Computed values

Within BEEF-vdW, a (100)-oriented InAg4Au surface (Cmmm) (6.1 Å film) (remark: doubtful) is found to have a density of electronic states g(E) within roughly 0.2 eV on either side of the Fermi level of 0.305 states/eV per atom.
a (10-11)-oriented In4Sr2Ba3 surface (P-3m1) (18.4 Å film) was studied in r²SCAN, where its density of electronic states g(E) within roughly 0.2 eV on either side of the Fermi level equals 0.680 states/eV per atom.
MoWNbTa (F-43m) was studied in PBEsol, where its density of electronic states g(E) within roughly 0.2 eV on either side of the Fermi level equals 0.601 states/eV per atom and its average Fermi velocity equals 7.779 10⁵ m/s.
Within SCAN+rVV10, a (100)-oriented In3MgSr surface (I-4m2) (7.0 Å film) (remark: doubtful) is found to have a density of electronic states g(E) within roughly 0.2 eV on either side of the Fermi level of 0.701 states/eV per atom.
Within HSE06, the (11-20) surface of Ni3AuInBi (P3m1) (4.4 Å film) is found to have a density of electronic states g(E) within roughly 0.2 eV on either side of the Fermi level of 0.525 states/eV per atom.
a (0001)-oriented Pd6La2B surface (P-3m1) (15.9 Å film) was studied in PBEsol, where its density of electronic states g(E) within roughly 0.2 eV on either side of the Fermi level equals 0.327 states/eV per atom.
a (110)-oriented Ru4Nb3Ta surface (P4/mmm) (6.4 Å film) was studied in HSE06, where its density of electronic states g(E) within roughly 0.2 eV on either side of the Fermi level equals 0.480 states/eV per atom.
Within vdW-DF2, a (110)-oriented AuRuLa4 surface (C2/c) (13.9 Å film) is found to have a density of electronic states g(E) within roughly 0.2 eV on either side of the Fermi level of 1.109 states/eV per atom.
Within r²SCAN, a (101)-oriented NiRu4Y5 surface (P4/mmm) (9.9 Å film) is found to have a density of electronic states g(E) within roughly 0.2 eV on either side of the Fermi level of 0.729 states/eV per atom.
Within vdW-DF2, a (10-11)-oriented Cu2NiCo2 surface (R-3m) (4.3 Å film) is found to have a density of electronic states g(E) within roughly 0.2 eV on either side of the Fermi level of 1.094 states/eV per atom, a spin polarisation near the Fermi level of -71.30 % and a maximum local spin moment of 1.863 μ_B.
The (100) surface of YNiO3 (Pnma) (8.2 Å film) was studied in r2SCAN+rVV10, where its density of electronic states g(E) within roughly 0.2 eV on either side of the Fermi level equals 0.126 states/eV per atom, its spin polarisation near the Fermi level equals 87.13 % and its maximum local spin moment equals 0.958 μ_B.
Within r²SCAN, the (11-20) surface of Sc3Zn2Ga (P-3m1) (7.0 Å film) is found to have a density of electronic states g(E) within roughly 0.2 eV on either side of the Fermi level of 0.792 states/eV per atom.
Within PBEsol, AlZnCu2Sc4 (R-3m) is found to have a density of electronic states g(E) within roughly 0.2 eV on either side of the Fermi level of 0.882 states/eV per atom, a shear modulus (VRH average) of 40.05 GPa, an aggregate Young's modulus Y (VRH) of 104.5 GPa, an elastic stiffness c11 of 155.6 GPa, an elastic stiffness c12 of 64.92 GPa and an elastic stiffness c13 of 47.65 GPa.
A (100) film of V3C (about 8 Å thick, with Nb for the outermost V) was studied in PBEsol, where its density of electronic states g(E) within roughly 0.2 eV on either side of the Fermi level equals 0.727 states/eV per atom.
211 MAX phase AlTa2C was studied in HSE06, where its density of electronic states g(E) within roughly 0.2 eV on either side of the Fermi level equals 0.276 states/eV per atom.
a (100)-oriented ZrMgSb surface (P4/nmm) (10.8 Å film) was studied in HSE12+SOC, where its density of electronic states g(E) within roughly 0.2 eV on either side of the Fermi level equals 0.295 states/eV per atom.
Pt3Rh2 (I4/mmm) was studied in HSE03, where its density of electronic states g(E) within roughly 0.2 eV on either side of the Fermi level equals 1.350 states/eV per atom.
a (11-20)-oriented AgCo3Ir2 surface (P3m1) (6.6 Å film) was studied in HSE06, where its density of electronic states g(E) within roughly 0.2 eV on either side of the Fermi level equals 0.292 states/eV per atom, its spin polarisation near the Fermi level equals 2.81 % and its maximum local spin moment equals 2.251 μ_B.
a (110)-oriented Nb2Ti2CN3 surface (P4/mmm) (6.5 Å film) was studied in HSE06 (remark: doubtful), where its density of electronic states g(E) within roughly 0.2 eV on either side of the Fermi level equals 0.322 states/eV per atom.
Pt4Sn (Imma) was studied in r2SCAN+SOC, where its density of electronic states g(E) within roughly 0.2 eV on either side of the Fermi level equals 0.584 states/eV per atom.
The (100) surface of CaAuCuGe2 (I-4m2) (8.5 Å film) was studied in HSE06 (remark: doubtful), where its density of electronic states g(E) within roughly 0.2 eV on either side of the Fermi level equals 0.322 states/eV per atom.
Within PBEsol, a (100)-oriented FeMn2 surface (C2/m) (17.3 Å film) is found to have a density of electronic states g(E) within roughly 0.2 eV on either side of the Fermi level of 1.206 states/eV per atom.
Within r²SCAN, Al2GaN2P (P3m1) is found to have a density of electronic states g(E) within roughly 0.2 eV on either side of the Fermi level of 0.059 states/eV per atom.
Within BEEF-vdW, a (10-10)-oriented Ga4NiRh2La surface (R-3m) (3.6 Å film) is found to have a density of electronic states g(E) within roughly 0.2 eV on either side of the Fermi level of 0.464 states/eV per atom.